amorphous InGaZnO4 surface with 6.9 OH groups per nm², band of the bend of OH bonded to Al and Zn (mixed with the bend of OH bonded to two Zn; the higher in wavenumber of 2 such; one mode per cell) at the reacting site after the step O-AlCl2* + H2O → O-AlCl(OH)* + HCl (earlier: AlCl3 monomer binds at O-H and loses Cl as HCl), 1.2 nm² cell by rev-vdW-DF2 (remark: such values missed their lab check in r2SCAN+rVV10; one small patch, and a learned potential made the glass; the product may have lower forms) => vibrational frequency in the harmonic approximation 740 cm-1
amorphous In-Ga-Zn oxide (In:Ga:Zn = 2:1:3), In atom (bonded to 5 O at 2.02 to 2.31 Å), defect-free, quenched sample 7 by r2SCAN (remark: such values missed their lab check, which had only other elements; a learned potential made the glass) => ¹¹⁵In NMR quadrupolar coupling parameter C_Q -302 MHz, EFG tensor asymmetry 0.18
heavily doped GaAs (F-43m) with 3.12% substitution of Ga by Sc ([Sc] = 6.9×10²⁰ cm⁻³), periodic array of neutral dopants, at the undoped r2SCAN lattice, no spin-orbit coupling by LAK on r2SCAN geometries (remark: not checked against measurements) => number of delocalized host-band carriers per dopant atom 0.00
amorphous In-Zn-O with In:Zn = 1:3, Zn atom (neighbours O at 1.96, 2.08, 2.09 and 2.22 Å; H at 1.88 Å; nearest metal Zn at 2.96 Å; 1.88 Å from the defect) at an O vacancy holding one H (charge +1; as H on metal; the missing O was bonded to 4 Zn; nearest metals Zn at 1.9 Å, Zn at 2.0 Å, Zn at 2.0 Å, Zn at 3.0 Å and Zn at 3.5 Å) by HSE06 ΔSCF on r2SCAN geometries (remark: not checked against measurements; a learned potential made the glass; without the cell's charged background, about 0.2 eV higher per unit of positive charge) => Zn 2p core-level shift (CLS) from the mean Zn binding energy in the pristine film 0.30 eV